When CaMnF6 [R-3] (-1.5% uniaxial strain along [0001]) is calculated with HISS, the calculated band gap is 6.9 eV.